Simulation summary

The band of the antisymmetric deformation of CH3 bonded to Si (4 modes per cell) at the reacting site after the step O-H* + SiMe3Cl → O-SiMe2Cl* + CH4 on α-cristobalite SiO2(101) with 4.9 single silanols per nm² (1.6 nm² cell) was studied in rev-vdW-DF2 (remark: such values missed their lab check in r2SCAN+rVV10; the product may have lower forms), where its intensity-weighted average harmonic wavenumber equals 1401 cm⁻¹.

The band of the symmetric C-H stretch of CH3 bonded to N (3 modes per cell) at the reacting site after the step Si-H* + Hf(NEtMe)4 → Si-Hf(NEtMe)3* + HNEtMe on H-terminated Si(100)-(2×1) (one H per dimer atom) (cell covering 1.2 square nanometres) was studied in r²SCAN+rVV10 (remark: the product may have lower forms), where its intensity-weighted average harmonic wavenumber equals 2942 cm⁻¹, its fundamental frequency in the Morse oscillator model equals 2810 cm⁻¹ and its harmonic frequency ω of the deuterated analog (D for H) equals 2112 cm⁻¹.